Relaxed structures from a DFT study of Ge on Ga's site near the interface of amorphous HfO2 on amorphous InGa3Zn2O8

They can include metastable forms and reference structures, such as a clean host or a free molecule. Learned potentials proposed many of the starting structures, and made any amorphous part.

A periodic cell (Ga29GeHf40In10O160Zn20, charge +1), relaxed in HSE06:
260
Lattice="11 0 0 0 11 0 0 0 25.96" pbc="T T T"
O 6.251 8.379 0.02
Ga 0.874 4.869 0.155
O 0.648 1.334 0.411
Ge 1.823 9.31 0.597
O 0.673 7.996 0.693
O 4.314 10.993 0.69
O 4.496 5.801 0.768
O 10.28 5.885 0.95
O 3.395 8.501 0.926
Zn 4.745 1.917 0.992
In 9.748 2.451 1.113
O 7.631 9.992 1.309
Zn 7.248 0.891 1.677
O 1.823 5.493 1.67
O 7.186 5.865 1.703
Zn 7.061 7.956 1.786
In 9.688 9.848 1.841
O 1.081 10.301 1.882
Ga 1.408 1.311 2.145
O 6.209 2.635 2.137
Zn 5.7 4.596 2.094
Ga 4.528 9.816 2.139
O 3.152 2.036 2.198
Ga 0.499 6.74 2.257
O 9.039 7.82 2.323
O 0.575 3.026 2.414
O 9.346 0.864 2.476
Ga 8.88 5.596 2.548
In 3.455 6.76 2.492
O 8.88 3.721 2.555
Zn 2.617 3.852 2.711
O 5.2 8.101 2.862
O 5.758 0.086 3.021
O 1.681 7.86 3.103
O 4.227 4.911 3.384
O 3.317 10.17 3.48
Zn 7.533 2.866 3.635
O 10.574 5.784 3.552
Zn 4.031 1.018 3.734
Ga 1.484 9.649 3.75
Ga 0.165 4.069 3.911
O 10.314 9.649 3.946
O 1.161 0.72 4.033
O 8.162 6.074 4.282
In 10.081 0.801 4.512
In 9.063 7.961 4.485
Ga 6.75 10.665 4.484
O 1.894 4.295 4.566
Ga 5.454 7.9 4.716
O 7.107 8.897 4.652
O 8.023 0.98 4.945
O 3.447 6.909 4.866
O 10.256 2.954 5.048
O 6.578 3.586 5.087
Ga 3.459 5.066 5.174
O 3.655 1.956 5.304
Ga 7.207 5.204 5.551
O 1.602 9.291 5.59
O 5.886 6.449 5.71
O 5.872 0.241 5.986
In 1.886 1.215 6.034
Ga 2.766 8.03 6.138
Zn 5.052 2.905 6.186
O 4.577 8.698 6.325
O 9.736 7.893 6.437
O 10.811 0.315 6.544
Zn 0.019 9.302 6.716
Ga 7.452 1.107 6.78
Ga 10.447 3.396 6.82
O 4.072 4.541 6.839
Ga 4.743 10.377 7.12
O 1.04 2.614 7.328
O 10.545 5.143 7.292
O 7.95 5.188 7.26
Zn 5.665 7.228 7.422
O 3.022 10.983 7.389
O 6.321 2.329 7.573
O 9.086 2.319 7.575
Ga 9.121 6.617 7.617
O 2.049 7.434 7.713
O 8.318 10.755 7.774
Ga 9.92 0.641 8.2
O 7.414 7.652 8.213
Zn 0.924 5.901 8.287
O 5.79 10.399 8.605
In 7.688 3.615 8.681
O 0.407 9.817 8.666
Ga 4.207 4.675 8.78
Ga 7.452 9.414 8.85
O 4.548 6.663 8.891
Ga 2.206 10.338 8.916
Zn 1.784 2.658 9.029
Zn 5.477 1.547 9.189
O 3.775 2.88 9.152
O 10.201 6.901 9.206
Ga 2.855 7.393 9.453
O 6.013 4.645 9.557
O 2.376 5.468 9.599
O 3.464 9.178 9.586
O 1.958 0.78 9.979
O 9.909 0.994 10.029
Ga 10.723 8.697 10.02
O 7.182 2.064 10.094
O 8.947 9.326 10.12
In 6.321 6.641 10.202
O 8.866 4.167 10.438
O 6.427 8.829 10.473
O 1.341 7.835 10.599
Ga 9.558 5.871 10.676
Ga 4.872 9.887 10.681
O 4.832 0.705 10.771
O 1.122 3.153 10.762
Ga 8.314 0.944 11.011
Zn 0.486 0.455 11.14
In 3.323 1.998 11.21
O 8.15 6.864 11.163
Ga 1.844 4.809 11.407
Zn 7.258 3.482 11.574
O 3.535 4.019 11.693
O 10.975 5.33 11.692
Ga 7.952 8.814 11.672
O 0.092 9.602 11.848
O 5.089 6.67 11.875
In 10.293 3.148 12.039
O 7.697 10.693 12.201
O 4.531 9.376 12.391
O 8.382 2.104 12.499
Ga 4.729 5.053 12.531
Ga 1.14 8.038 12.493
O 0.007 1.294 12.829
O 2.108 6.323 12.82
O 2.833 0.958 12.932
O 6.226 4.11 12.983
Zn 5.698 8.058 13.191
O 1.282 3.728 13.341
O 10.598 7.413 13.411
O 7.602 8.25 13.358
Zn 10.393 10.415 13.467
Zn 3.456 10.223 13.627
O 9.712 4.201 13.813
Hf 0.252 5.526 13.871
Hf 7.427 0.797 14.088
Hf 1.583 1.953 14.103
O 2.115 8.616 14.055
O 4.296 5.237 14.373
Zn 8.925 7.477 14.518
O 5.747 2.018 14.717
Hf 3.182 6.922 14.706
O 8.931 10.675 14.73
Hf 5.727 4.007 15.048
O 4.925 7.931 14.969
O 0.524 10.763 15.067
O 8.494 2.126 15.337
O 6.131 10.61 15.275
O 1.661 5.681 15.366
O 3.057 2.453 15.498
O 3.299 10.581 15.529
O 7.317 5.045 15.606
O 10.077 5.943 15.618
O 0.44 2.157 15.775
Hf 9.127 4.088 15.804
Hf 9.953 0.834 16.11
Hf 4.609 0.978 16.107
O 7.958 7.887 16.148
Hf 1.58 9.445 16.151
Hf 6.168 8.845 16.423
O 2.716 7.67 16.6
O 0.002 8.097 16.717
O 5.412 3.938 17.042
O 10.952 4.097 17.052
Hf 0.673 6.185 17.074
Hf 1.837 2.977 17.152
O 10.095 10.368 17.508
O 5.942 1.19 17.619
O 5.488 7.167 17.556
O 8.444 4.255 17.725
Hf 9.133 8.478 17.734
Hf 6.844 5.597 17.807
O 9.531 1.812 17.894
O 3.497 1.856 17.884
O 4.94 9.688 17.929
O 7.481 9.67 17.904
O 2.15 10.077 17.9
O 2.167 4.815 18.015
Hf 3.688 8.058 18.431
O 1.061 1.784 18.578
O 8.243 6.826 18.68
Hf 5.272 2.821 18.8
Hf 10.058 3.624 18.899
O 10.758 5.739 18.919
O 1.659 7.495 18.991
Hf 6.381 10.905 19.198
Hf 10.043 0.391 19.263
Hf 2.655 0.49 19.306
O 6.083 4.737 19.437
O 10.132 8.417 19.544
O 3.83 6.423 19.665
O 6.896 2.081 19.81
Hf 1.769 5.603 19.917
O 4.611 0.919 19.994
O 3.249 9.39 20.098
O 8.323 10.788 20.113
O 0.764 10.772 20.17
O 0.726 3.879 20.347
O 8.864 4.505 20.279
O 4.176 3.426 20.428
Hf 9.453 6.49 20.432
O 9.865 2.053 20.463
Hf 0.966 8.756 20.49
O 6.11 9.723 20.922
O 2.358 1.568 21.151
Hf 4.722 5.31 21.166
Hf 7.581 3.262 21.272
O 0.399 6.79 21.269
O 8.042 7.674 21.323
Hf 0.559 2.261 21.523
O 2.646 5.597 21.75
Hf 8.052 9.615 21.792
Hf 4.351 9.035 21.868
O 10.207 9.505 21.904
Hf 4.211 1.979 21.972
O 6.609 4.899 21.991
O 5.266 7.168 22.018
O 2.258 8.45 22.16
O 6.214 2.141 22.52
O 9.111 5.71 22.492
O 4.246 10.952 22.542
O 8.682 2.793 22.924
O 4.2 3.93 22.893
Hf 7.213 6.671 22.935
O 0.462 3.429 23.136
Hf 1.611 6.774 23.06
O 0.444 0.891 23.273
O 7.133 8.709 23.474
O 8.623 10.733 23.51
Hf 10.585 10.147 23.708
Hf 9.666 4.343 23.834
O 0.253 8.207 23.922
O 4.251 8.919 24.032
O 3.146 1.659 24.075
Hf 7.106 2.226 24.404
O 3.079 6.352 24.411
O 0.287 5.789 24.493
O 5.761 5.952 24.474
Hf 3.993 10.859 24.577
O 6.078 0.311 24.71
Hf 1.263 2.18 24.682
Hf 4.128 4.474 24.748
O 8.424 6.672 24.74
O 8.019 3.974 25.003
Hf 7.466 9.916 25.143
O 1.962 10.198 25.082
O 5.412 3.021 25.403
Hf 4.615 7.43 25.353
Hf 10.161 7.359 25.374
O 10.666 3.511 25.544
O 2.324 3.825 25.46
O 9.592 9.413 25.557
Zn 7.211 5.508 25.798
O 8.215 1.351 25.901

A periodic cell (Ga29GeHf40In10O160Zn20, net moment 1 μB), relaxed in HSE06:
260
Lattice="11 0 0 0 11 0 0 0 25.96" pbc="T T T"
O 6.329 8.334 0.048
O 0.652 1.303 0.295
Ge 1.95 9.339 0.578
O 4.595 5.639 0.682
O 4.528 10.901 0.733
Ga 0.906 4.573 0.814
O 0.625 8.211 0.768
O 3.44 8.377 0.947
Zn 4.542 1.917 1.028
In 9.653 2.368 1.032
O 10.412 5.891 0.973
O 7.794 10.001 1.294
Zn 6.91 0.749 1.512
O 7.24 5.735 1.709
Zn 7.105 7.821 1.783
O 1.781 5.9 1.933
O 1.687 10.399 1.934
Ga 1.273 1.308 2.081
Zn 5.816 4.426 2.052
Ga 4.604 9.676 2.15
In 9.729 9.737 2.071
O 3.053 1.912 2.223
O 6.086 2.474 2.195
O 0.652 3.289 2.253
O 10.212 0.803 2.402
In 3.664 6.476 2.372
Ga 0.31 6.989 2.359
O 8.988 7.708 2.392
O 8.777 3.545 2.546
Ga 8.868 5.42 2.661
O 5.267 7.925 2.79
O 5.96 10.816 3.084
O 0.305 8.583 3.356
O 4.42 4.814 3.478
Zn 3.229 3.179 3.59
O 10.553 5.753 3.591
Zn 7.408 2.742 3.689
O 3.583 9.841 3.732
Ga 1.686 9.807 3.808
Ga 0.463 4.186 3.903
O 1.201 0.66 4.136
O 9.05 9.999 4.144
Zn 4.507 0.552 4.21
O 8.109 5.957 4.34
Ga 7.202 10.415 4.436
In 8.977 7.867 4.549
In 10.074 0.921 4.555
O 2.105 4.335 4.72
O 3.278 7.046 4.692
Ga 5.267 7.903 4.692
O 7.986 1.206 4.904
O 6.943 8.646 4.898
O 10.497 3.013 4.984
O 6.45 3.556 5.118
O 3.682 1.946 5.185
Ga 3.695 5.284 5.261
Ga 7.059 5.175 5.568
O 5.566 6.298 5.652
O 1.593 9.369 5.655
O 5.898 0.112 5.827
In 1.885 1.194 6.09
Ga 2.697 8.05 6.167
Zn 4.961 2.941 6.278
O 9.76 7.879 6.448
O 4.504 8.617 6.411
O 10.784 0.35 6.573
Ga 7.362 1.123 6.687
Ga 10.498 3.437 6.774
Zn 10.969 9.34 6.756
O 4.016 4.535 6.942
Ga 4.803 10.32 7.091
O 1.072 2.643 7.343
O 7.836 5.236 7.264
O 10.499 5.163 7.308
O 3.111 0.034 7.401
Zn 5.67 7.195 7.394
O 9.092 2.415 7.525
O 6.268 2.295 7.567
Ga 9.101 6.611 7.619
O 2.06 7.359 7.72
O 8.283 10.812 7.708
Ga 9.841 0.752 8.168
O 7.399 7.671 8.177
Zn 0.909 5.874 8.312
O 5.821 10.416 8.577
In 7.674 3.621 8.661
O 0.485 9.764 8.664
Ga 7.465 9.432 8.818
Ga 4.195 4.662 8.866
O 4.568 6.645 8.915
Ga 2.252 10.342 8.909
Zn 1.784 2.65 9.057
Zn 5.478 1.491 9.195
O 3.784 2.848 9.195
O 10.201 6.901 9.214
Ga 2.866 7.378 9.463
O 6.019 4.615 9.639
O 2.381 5.447 9.631
O 3.494 9.164 9.585
O 1.978 0.768 9.993
O 9.895 1.008 10.008
Ga 10.744 8.691 10.007
O 7.187 2.052 10.06
O 8.955 9.339 10.082
In 6.322 6.646 10.21
O 8.864 4.165 10.437
O 6.434 8.834 10.464
O 1.361 7.824 10.613
Ga 9.56 5.868 10.676
Ga 4.873 9.857 10.716
O 4.862 0.673 10.806
O 1.104 3.143 10.779
Ga 8.304 0.947 11.005
Zn 0.471 0.453 11.113
In 3.349 1.974 11.225
O 8.157 6.875 11.152
Ga 1.841 4.787 11.434
Zn 7.219 3.491 11.53
O 3.538 4.004 11.71
O 10.974 5.333 11.703
Ga 7.966 8.819 11.651
O 0.086 9.598 11.837
O 5.099 6.667 11.894
In 10.267 3.149 12.029
O 7.713 10.688 12.198
O 4.533 9.351 12.421
O 8.349 2.112 12.49
Ga 4.73 5.049 12.539
Ga 1.147 8.036 12.495
O 10.997 1.294 12.814
O 2.114 6.318 12.836
O 2.835 0.949 12.947
O 6.226 4.101 12.985
Zn 5.724 8.045 13.21
O 1.291 3.73 13.348
O 7.623 8.254 13.344
O 10.611 7.417 13.422
Zn 10.392 10.417 13.457
Zn 3.459 10.217 13.646
O 9.719 4.196 13.813
Hf 0.257 5.526 13.876
Hf 7.425 0.804 14.083
Hf 1.569 1.947 14.099
O 2.118 8.618 14.059
O 4.301 5.236 14.384
Zn 8.937 7.49 14.519
O 5.739 2.013 14.718
Hf 3.188 6.924 14.71
O 8.931 10.682 14.722
Hf 5.737 4.005 15.046
O 4.935 7.928 14.98
O 0.529 10.771 15.06
O 8.486 2.128 15.333
O 6.136 10.613 15.279
O 1.668 5.684 15.373
O 3.041 2.434 15.505
O 3.309 10.573 15.546
O 7.323 5.051 15.598
O 10.082 5.943 15.62
O 0.425 2.164 15.768
Hf 9.132 4.088 15.801
Hf 9.948 0.835 16.105
Hf 4.61 0.979 16.12
O 7.967 7.908 16.141
Hf 1.578 9.451 16.16
Hf 6.172 8.854 16.432
O 2.721 7.68 16.602
O 0.005 8.097 16.716
O 5.418 3.923 17.036
O 10.958 4.099 17.05
Hf 0.68 6.188 17.078
Hf 1.834 2.97 17.155
O 10.104 10.371 17.501
O 5.948 1.192 17.629
O 5.495 7.17 17.558
O 8.445 4.249 17.71
Hf 9.138 8.481 17.738
Hf 6.849 5.595 17.805
O 9.526 1.811 17.889
O 3.497 1.862 17.898
O 4.946 9.693 17.93
O 7.486 9.675 17.917
O 2.135 10.099 17.903
O 2.174 4.808 18.016
Hf 3.697 8.058 18.434
O 1.047 1.772 18.575
O 8.254 6.822 18.661
Hf 5.281 2.825 18.813
Hf 10.062 3.619 18.895
O 10.765 5.736 18.914
O 1.667 7.492 18.983
Hf 6.399 10.92 19.218
Hf 10.068 0.397 19.256
Hf 2.664 0.491 19.326
O 6.068 4.748 19.42
O 10.142 8.419 19.539
O 3.834 6.432 19.67
O 6.907 2.08 19.824
Hf 1.773 5.598 19.921
O 4.618 0.926 20.001
O 3.269 9.413 20.077
O 8.354 10.783 20.118
O 8.847 4.497 20.235
O 0.768 10.771 20.195
O 0.721 3.875 20.343
O 4.183 3.433 20.439
Hf 9.461 6.478 20.427
O 9.86 2.053 20.468
Hf 0.978 8.745 20.494
O 6.13 9.742 20.945
O 2.356 1.594 21.156
Hf 4.721 5.317 21.182
Hf 7.617 3.258 21.295
O 0.412 6.79 21.263
O 8.043 7.667 21.289
Hf 0.545 2.262 21.544
O 2.656 5.569 21.741
Hf 8.082 9.604 21.796
Hf 4.358 9.039 21.862
O 10.234 9.435 21.932
Hf 4.206 2.015 21.991
O 6.604 4.88 21.976
O 5.281 7.176 22.015
O 2.311 8.422 22.112
O 9.08 5.662 22.416
O 6.21 2.146 22.523
O 4.218 10.968 22.547
O 4.2 3.947 22.922
Hf 7.261 6.635 22.912
O 8.682 2.815 22.955
O 0.445 3.445 23.139
Hf 1.639 6.749 23.071
O 0.478 0.9 23.285
O 7.224 8.65 23.491
O 8.642 10.761 23.47
Hf 10.619 10.137 23.711
Hf 9.683 4.417 23.904
O 0.476 8.283 23.996
O 4.351 8.933 24.028
O 3.191 1.726 24.121
O 0.221 5.83 24.274
Hf 7.112 2.205 24.393
O 5.833 5.945 24.45
O 3.138 6.343 24.41
Hf 4.077 10.897 24.573
O 6.147 0.284 24.676
Hf 1.276 2.265 24.676
O 8.565 6.516 24.708
Hf 4.101 4.433 24.82
O 8.044 3.899 25.081
Hf 7.564 9.868 25.136
O 2.141 10.221 25.082
Hf 10.309 7.298 25.339
Hf 4.689 7.422 25.284
O 5.403 2.964 25.438
O 9.575 9.301 25.393
O 10.685 3.556 25.604
O 2.312 3.871 25.649
Zn 7.255 5.486 25.785
O 8.165 1.293 25.945

A periodic cell (Ga30Hf40In10O160Zn20), relaxed in r2SCAN:
260
Lattice="11 0 0 0 11 0 0 0 25.96" pbc="T T T"
O 6.295 8.372 0.076
O 0.672 1.32 0.321
Ga 1.875 9.339 0.522
O 4.604 5.579 0.69
O 4.405 10.88 0.7
Ga 0.904 4.547 0.822
O 0.434 8.225 0.907
O 3.447 8.313 0.94
Zn 4.578 1.87 1.001
In 9.63 2.359 1.011
O 10.363 5.801 1.015
O 7.836 9.975 1.322
Zn 6.964 0.723 1.556
O 7.222 5.731 1.718
Zn 7.13 7.845 1.777
O 1.771 5.891 1.916
Zn 5.804 4.411 2.043
In 9.85 9.713 1.987
O 1.467 10.377 1.979
Ga 1.269 1.272 2.114
Ga 4.556 9.594 2.07
O 6.096 2.453 2.202
O 3.147 1.779 2.337
O 0.756 3.26 2.293
In 3.658 6.489 2.343
O 10.16 0.834 2.399
Ga 0.307 6.975 2.393
O 9.005 7.675 2.367
O 8.805 3.554 2.547
Ga 8.891 5.446 2.616
O 5.286 7.897 2.792
O 5.908 10.797 3.03
O 4.399 4.806 3.474
O 0.28 8.487 3.538
Zn 3.171 3.217 3.565
O 10.563 5.735 3.626
Zn 7.436 2.769 3.677
O 3.539 9.818 3.66
Ga 1.648 9.781 3.797
Zn 4.324 0.661 3.873
Ga 0.462 4.174 3.919
O 9.036 10.009 4.095
O 1.181 0.668 4.157
O 8.126 5.982 4.329
Ga 7.163 10.42 4.394
In 10.054 0.906 4.538
In 9.043 7.893 4.519
O 3.266 7.046 4.691
Ga 5.286 7.911 4.678
O 2.1 4.336 4.76
O 7.983 1.226 4.881
O 6.959 8.649 4.897
O 10.491 3 4.988
O 6.456 3.57 5.098
O 3.678 1.918 5.162
Ga 3.707 5.287 5.262
Ga 7.072 5.192 5.541
O 5.562 6.3 5.646
O 1.643 9.448 5.694
O 5.933 0.122 5.804
In 1.897 1.158 6.087
Zn 4.969 2.901 6.22
Ga 2.701 8.065 6.154
O 4.511 8.628 6.396
O 9.772 7.894 6.46
O 10.782 0.339 6.573
Ga 7.359 1.107 6.663
Ga 10.513 3.426 6.771
Zn 10.988 9.337 6.752
O 4.037 4.504 6.928
Ga 4.82 10.348 7.036
O 7.844 5.242 7.248
O 1.084 2.622 7.341
O 10.512 5.155 7.308
O 3.146 0.066 7.428
Zn 5.676 7.215 7.375
O 6.268 2.296 7.545
O 9.105 2.409 7.516
Ga 9.108 6.613 7.607
O 2.058 7.362 7.707
O 8.29 10.812 7.708
Ga 9.852 0.745 8.167
O 7.398 7.669 8.177
Zn 0.918 5.864 8.312
In 7.68 3.612 8.634
O 5.812 10.413 8.556
O 0.498 9.774 8.658
Ga 4.21 4.65 8.843
Ga 7.461 9.443 8.809
O 4.574 6.638 8.886
Ga 2.273 10.34 8.912
Zn 1.793 2.652 9.05
Zn 5.474 1.48 9.167
O 3.794 2.84 9.184
O 10.21 6.905 9.199
Ga 2.873 7.37 9.454
O 6.03 4.604 9.633
O 2.385 5.447 9.617
O 3.505 9.152 9.588
O 1.986 0.767 9.99
O 9.913 1.017 10.005
O 7.192 2.036 10.034
Ga 10.75 8.696 10.001
O 8.962 9.345 10.071
In 6.333 6.651 10.185
O 8.867 4.166 10.41
O 6.445 8.842 10.457
O 1.361 7.82 10.602
Ga 9.569 5.868 10.664
Ga 4.882 9.859 10.717
O 4.874 0.678 10.794
O 1.129 3.14 10.771
Ga 8.311 0.939 10.995
Zn 0.488 0.452 11.116
In 3.354 1.981 11.23
O 8.167 6.875 11.151
Ga 1.851 4.791 11.441
Zn 7.202 3.484 11.496
O 3.559 4.021 11.693
O 10.978 5.328 11.691
Ga 7.979 8.814 11.655
O 0.088 9.602 11.833
O 5.097 6.694 11.871
In 10.261 3.15 12.015
O 7.722 10.679 12.192
O 4.551 9.365 12.43
O 8.337 2.117 12.473
Ga 4.747 5.071 12.529
Ga 1.155 8.04 12.491
O 10.981 1.289 12.8
O 2.121 6.319 12.827
O 2.826 0.935 12.944
O 6.249 4.121 12.962
Zn 5.733 8.047 13.217
O 1.296 3.726 13.333
O 10.61 7.419 13.413
O 7.633 8.246 13.354
Zn 10.382 10.409 13.454
Zn 3.475 10.218 13.661
O 9.717 4.197 13.809
Hf 0.256 5.527 13.878
Hf 7.415 0.805 14.078
Hf 1.554 1.937 14.1
O 2.123 8.624 14.055
O 4.312 5.247 14.375
Zn 8.942 7.475 14.54
O 5.724 2.019 14.694
Hf 3.191 6.93 14.716
O 8.931 10.679 14.719
Hf 5.756 4.015 15.035
O 4.935 7.944 14.98
O 0.545 10.802 15.044
O 8.46 2.133 15.325
O 6.139 10.617 15.276
O 1.669 5.678 15.373
O 3.017 2.429 15.503
O 7.339 5.066 15.584
O 10.078 5.955 15.616
O 3.32 10.569 15.555
O 0.381 2.204 15.75
Hf 9.143 4.085 15.807
Hf 9.938 0.847 16.103
Hf 4.607 0.998 16.121
O 7.96 7.908 16.151
Hf 1.567 9.467 16.166
Hf 6.17 8.868 16.444
O 2.71 7.683 16.606
O 0.001 8.11 16.71
O 5.414 3.913 17.015
O 10.962 4.122 17.06
Hf 0.692 6.208 17.091
Hf 1.824 2.987 17.156
O 10.126 10.382 17.495
O 5.947 1.194 17.626
O 5.481 7.176 17.551
O 8.44 4.261 17.71
Hf 6.851 5.618 17.801
Hf 9.14 8.492 17.751
O 9.509 1.827 17.881
O 3.492 1.876 17.902
O 7.498 9.698 17.922
O 2.133 10.115 17.903
O 2.187 4.819 18.024
O 4.95 9.699 17.951
Hf 3.69 8.069 18.444
O 1.03 1.781 18.564
O 8.243 6.838 18.673
Hf 5.281 2.838 18.81
Hf 10.054 3.637 18.901
O 10.753 5.758 18.913
O 1.656 7.505 18.989
Hf 6.41 10.936 19.241
Hf 10.071 0.413 19.253
Hf 2.666 0.503 19.335
O 6.057 4.769 19.404
O 10.136 8.437 19.554
O 3.837 6.457 19.687
O 6.916 2.086 19.815
Hf 1.775 5.61 19.936
O 4.622 0.93 20.005
O 3.254 9.427 20.089
O 8.373 10.792 20.142
O 8.837 4.515 20.241
O 0.761 10.784 20.204
O 0.715 3.89 20.339
O 4.182 3.44 20.438
Hf 9.46 6.486 20.448
O 9.841 2.076 20.469
Hf 0.974 8.758 20.526
O 6.141 9.752 20.965
O 2.347 1.615 21.149
Hf 4.734 5.319 21.191
Hf 7.639 3.243 21.305
O 0.407 6.782 21.28
O 8.049 7.675 21.309
Hf 0.532 2.277 21.556
O 2.659 5.566 21.753
Hf 8.11 9.616 21.828
Hf 4.358 9.038 21.865
Hf 4.2 2.023 22.002
O 6.624 4.875 21.974
O 5.292 7.176 22.029
O 10.281 9.405 21.981
O 2.301 8.411 22.134
O 9.095 5.666 22.442
O 6.214 2.129 22.515
O 4.191 10.966 22.535
O 4.233 3.966 22.921
Hf 7.263 6.638 22.935
O 8.694 2.806 22.969
O 0.459 3.474 23.143
Hf 1.629 6.728 23.102
O 0.446 0.928 23.268
O 7.229 8.655 23.515
O 8.666 10.773 23.483
Hf 10.69 10.122 23.763
Hf 9.678 4.411 23.929
O 4.324 8.919 24.024
O 3.2 1.769 24.08
O 0.504 8.245 24.079
O 0.221 5.81 24.336
Hf 7.099 2.168 24.392
O 3.129 6.317 24.429
O 5.834 5.942 24.461
Hf 3.974 10.88 24.562
O 6.113 0.277 24.687
Hf 1.277 2.241 24.672
O 8.543 6.497 24.742
Hf 4.098 4.415 24.834
O 2.031 10.297 24.96
O 8.049 3.856 25.125
Hf 7.56 9.895 25.15
Hf 4.673 7.429 25.291
O 5.406 2.938 25.449
Hf 10.285 7.274 25.396
O 9.577 9.31 25.395
O 10.694 3.531 25.605
O 2.322 3.838 25.677
Zn 7.226 5.447 25.801
O 8.156 1.234 25.94
